crystal  space group  theory  remark  formation energy [eV/atom]
PbHg3S2Te2  Amm2  DFT (LDA)  -  -0.21
ScTiFe2Re2  Imm2  DFT-HSE06  doubtful: it includes the strain energy of another functional's geometry  -0.20
Rb2Ba2BiSb  P-4m2  PET-MAD-S 1.6 (machine-learned potential)  -  -0.91
Be2PAt  I-42d  DFT-PBEsol  -  -0.23